{"formula": "ordered Cd0.5Zn0.5O(11-20) surface", "sg": "R3m", "case": "6.9 Å thick film", "xc": "PBE", "E_vac − E_VBM [eV]": 5.75}
{"formula": "GeBiScTe4", "case": "neutral vacant tellurium site (Va_Te) (next to 3 Ge and 3 Sc) in a sheet, 28-site supercell", "xc": "HSE06", "remark": "doubtful", "E_vac − E_VBM [eV]": 5.62}